Calculations on a neutral Mo vacancy in TaNb2Mo2Si10 [Fmmm] (45-atom cell) with HISS yield a density of states within about 0.4 eV of the Fermi level of 0.271 states/eV per atom.
With BLYP, we obtain for the (100) surface of BaSr3Pd [I4mm] (9.1 Å film) a work function of 0.95 eV.
Calculations on a 2D sheet of Zr3Ti2S10 [C2/m] (2 layers) with rVV10 yield a cleavage energy of 0.41 J/m2.
With DFT-PBEsol, we obtain for a (100) surface slab of La3GeN (about 10 Å thick (on the ordered crystal's own axes), with Ce for the outermost La) a density of states within about 0.2 eV of the Fermi level of 1.849 states/eV per atom, a spin polarisation near the Fermi level of 67.53 % and a largest spin moment on one atom of 0.775 μB.
Calculations on Mg14SiSb [P-6m2] with r²SCAN+rVV10 yield a density of states within about 0.4 eV of the Fermi level of 0.340 states/eV per atom.
Calculations on a neutral missing iridium atom (site 1 of 2) in Hf2FeIr2CuGa2 [P-4m2] (32-atom cell, from the pure elements) with PET-OMat-S (machine-learned potential) yield a formation energy of 1.80 eV.
With DFT-PBEsol, we obtain for the (100) surface of Y3Rh [Pnma] (3.5 Å film) a theoretical band gap of 0.00 eV. Experimentally, bulk Y3Rh (Pnma) has a band gap of 0 eV (a metal, no gap).
Calculations on Sr2Pt8Sb5P7 [P1] with DFT-PBEsol yield an energy of mixing from SrPt4Sb6 and SrPt4P6 in the C2/c structure of 67.72 meV/atom.
Calculations on substitutional lutetium on the uranium site in USi3 [Pm-3m] (1 in 8) with DFT-PBEsol yield a substitution energy of 0.44 eV.
Calculations on a (10-10) surface slab of CoNiGe (about 11 Å thick (on the ordered crystal's own axes), with Ru for the outermost Co) with BEEF-vdW yield a net magnetic moment of 0.12 μB/atom.
Calculations on Ta5Mo2 [R-3m] with HISS yield a density of states within about 0.2 eV of the Fermi level of 0.701 states/eV per atom.
With PET-MAD-S 1.6+D3(BJ) (machine-learned potential), we obtain for GeTeSe [P21/c] a formation energy of -0.16 eV/atom.
With DFT-HSE06, we obtain for the (110) surface of Sc2RhPd [P4/mmm] (9.0 Å film) (remark: doubtful: it includes the strain energy of another functional's geometry) a surface energy of 1.44 J/m2.
Calculations on the (110) surface of RuFeIrSi [F-43m] (4.2 Å film) with DFT-HSE06 yield a work function of 4.77 eV.
With DFT-r2SCAN, we obtain for Hg6Zn5CdSe4Te8 [Fmm2] a mean distance from Cd to its 4 nearest neighbours of 2.810 Å.
With DFT-HSE06, we obtain for the (100) surface of Cd2ZnTe3 [C2] (20.2 Å film) an electron affinity of 3.78 eV.